Computed values

[r2SCAN+SOC] BPS4 in P222, orthorhombic: valence-band spin splitting = 0.00 meV, CB spin splitting = 0.00 meV
[r2SCAN+SOC] CsLuSe2 in P63/mmc: valence-band spin splitting = 0.00 meV, valence-band linear Rashba/Dresselhaus spin-splitting coefficient = 0.00 eV Å, CB spin splitting = 0.00 meV, SOC-induced spin-splitting parameter α (conduction band) = 0.00 eV Å
[r2SCAN+SOC] KNa4CuO2Te in P4/mmm, tetragonal: valence-band spin splitting = 0.00 meV, valence-band linear Rashba/Dresselhaus spin-splitting coefficient = 0.00 eV Å, CB spin splitting = 0.00 meV, SOC-induced spin-splitting parameter α (conduction band) = 0.00 eV Å
[r2SCAN+SOC] Tl4Mg3SnF12 in Im-3m, cubic: valence-band spin splitting = 0.00 meV, valence-band linear Rashba/Dresselhaus spin-splitting coefficient = 0.00 eV Å, CB spin splitting = 0.00 meV, SOC-induced spin-splitting parameter α (conduction band) = 0.00 eV Å